Simulation summary

* (110) superlattice composed of the perovskites SrTiO₃ and SrZrO₃, 1 and 3 cation planes in turn, stress-free: DFT (LDA) (remark: not checked against measurements) relative energy ΔE referenced to 0.25 perovskite SrTiO₃ and 0.75 perovskite SrZrO₃ 62.6 meV per formula unit